Calculated properties

compound & symmetry & theory & remark & σ_abs at the first O K-edge XAS peak (BSE) [Mb] \\
\hline
SrSeO4 & I4_1/a, tetragonal & the Bethe-Salpeter equation for an X-ray absorption spectrum (on r2SCAN's bands) & - & 3.06 \\
Bi3W2SbO12 & P1, triclinic & the Bethe-Salpeter equation for an X-ray absorption spectrum (on r2SCAN's bands) & at one of O's 12 sites & 2.16 \\
NaBiO2 & C2/c & the Bethe-Salpeter equation for an X-ray absorption spectrum (on r2SCAN's bands) & - & 1.97 \\
Tl3BO3 & P6_3/m, hexagonal & the Bethe-Salpeter equation for an X-ray absorption spectrum (on r2SCAN's bands) & - & 1.54 \\
SrBi2O6 & P-31m, trigonal & the Bethe-Salpeter equation for an X-ray absorption spectrum (on r2SCAN's bands) & - & 2.59 \\